Simulation summary

r²SCAN run on HfTiMo2Si8 [Pm], -1.6% biaxial strain in the (100) plane finished: computed band gap = 0.0 eV